Calculated properties

tellurium (Pm-3m, No. 221), spin-restricted / r2SCAN+D4 / theoretical density: 6.63 g/cm^3 / D(E_F): 0.543 per eV per atom [lab value: Te (hcp): density 6240 kg/m³]